{"compound": "Al3PAs2(10-10) surface", "space_group": "P6_3mc, no. 186", "system": "t_film = 6.9 Å", "method": "DFT-r2SCAN", "surface energy σ [J/m²]": 0.78}
{"compound": "LaPt4Si", "space_group": "Cmmm", "method": "DFT-PBEsol", "reflectivity at 589 nm [%]": 60.50, "refractive index at 589 nm": 2.702, "extinction coefficient at 589 nm": 3.695, "extinction coefficient at 193 nm": 1.645}
{"compound": "monoclinic BaIrO3", "space_group": "C2/m, no. 12", "system": "Pb at the Ir position (site 4 of 4), site fraction 1/6", "method": "DFT (LDA)", "DOS near E_F (about ±0.4 eV) [states/eV per atom]": 0.455}
{"compound": "La8GeSe4S3", "space_group": "R-3m, no. 166", "method": "PET-OMat-S (machine-learned potential)", "single-crystal elastic constant C44 [GPa]": 53.66, "Poisson's ratio (Voigt–Reuss–Hill average)": 0.292}